{"compound": "CuTe2I", "space_group": "No. 14", "method": "HSE", "theoretical band-gap energy [eV]": 1.55, "measured": "optical gap = 1.2 eV (single crystal, 298 K, spectral reflectance)"}
{"compound": "NiAs-type NiBi", "space_group": "P63/mmc", "system": "(10-10) surface, 14.5 Å film", "method": "DFT-LDA", "work function Φ [eV]": 4.27}
{"compound": "GeSi4C5", "space_group": "P3m1", "system": "Al substituting for Si (site 2 of 4), 1 in 16", "method": "r2SCAN+rVV10+SOC", "substitution energy E_sub [eV]": 1.56}
{"compound": "Ru3AlSi2", "space_group": "No. 164", "method": "GGA-PBEsol", "volume [Å3/atom]": 12.5}
{"compound": "ordered MgGe0.5Si0.5N2", "space_group": "No. 7", "system": "neutral Ge_{Si} center, vs. pure elements, 32 atoms/cell", "method": "MACE-MPA-0+D3(BJ) (machine-learned potential)", "formation enthalpy [eV]": 2.58}
{"compound": "S", "space_group": "No. 154", "system": "Se_{S} center, 1/27 substitution", "method": "HSE", "theoretical largest energy gap near the Fermi level [eV]": 3.429, "theoretical E_LUMO − E_HOMO [eV]": 3.429, "measured": "undoped S (Fddd): band gap = 2.5 eV"}
{"compound": "PdNiSi", "space_group": "No. 189", "system": "(10-10) slab, thickness t = 10.6 Å", "method": "GGA-PBE", "electronic DOS in a window of about ±0.2 eV centered on the Fermi energy [states/eV per atom]": 0.344}
{"compound": "L12 Fe3Ni", "method": "PET-OMat-S (machine-learned potential)", "arithmetic mean of the Voigt and Reuss shear moduli [GPa]": 67.41, "E_Hill [GPa]": 166.6, "alloy formation energy referenced to the Fm-3m phases of iron and nickel [meV/atom]": -21.95, "ν_VRH": 0.236, "aggregate compressional wave velocity VP [km s⁻¹]": 4.658, "transverse wave speed cT in a polycrystalline solid [km s⁻¹]": 2.738}
{"compound": "fcc Ru", "system": "(111) slab, thickness t = 13.0 Å", "method": "GGA-PBEsol", "work function Φ [eV]": 5.12, "measured": "Ru (P63/mmc): work function = 4.6 eV (polycrystal)"}
{"compound": "ordered Ga0.6In0.4Sb", "space_group": "No. 160", "system": "neutral Ga_{Sb} center (site 1 of 5), vs. pure elements, 30 atoms/cell", "method": "RPBE+D3", "remark": "doubtful: it includes the strain energy of another functional's geometry", "formation enthalpy [eV]": 0.89}
{"compound": "PdNiSi2", "space_group": "Pmc21", "system": "(010) surface, 17.5 Å film", "method": "PET-OMat-S (machine-learned potential)", "specific surface energy [J m-2]": 1.52}
{"compound": "MoSTe", "space_group": "R3m", "system": "sheet, 1 layer", "method": "r²SCAN", "remark": "doubtful", "EA [eV]": 3.28}
{"compound": "ordered Mg0.5Cd0.25Zn0.25O", "space_group": "No. 156", "system": "neutral V_{Zn} center, supercell size: 32 atoms", "method": "GGA-PBE", "remark": "doubtful: the moment doesn't fit the electron count, so bands are partly filled on this k-mesh", "total spin moment per cell [Bohr magnetons]": 1.699, "maximum site-projected spin moment [Bohr magnetons]": 0.280}
{"compound": "SrCl2", "system": "(010) thin film, around 13 Å in thickness", "method": "GGA-PBEsol", "IP [eV]": 7.53}
{"compound": "ordered Ge0.5Si0.5O2", "space_group": "No. 65", "system": "(010) slab, thickness t = 6.1 Å", "method": "PBEsol+D3(BJ)", "theoretical band-gap energy [eV]": 2.45}
{"compound": "Co4Pd3", "system": "(100) film, about 10 Å thick ({211} on the underlying cubic axes), with Pt for the outermost Pd", "method": "r2SCAN+rVV10", "magnetic moment per atom [μB per atom]": 1.27}